BeAl2SiN4 (I-42m, no. 121) by DFT (r2SCAN) => ΔEf -1.47 eV atom⁻¹